Task: estimate the vdW-DF2 result for Zr4N3 (Cmmm).
Answer: volume 15 Å³ per atom

Task: estimate the rVV10 result for BaZn2Ge2 (No. 69).
Answer: density of states within about 0.2 eV of the Fermi level 0.218 states/eV per atom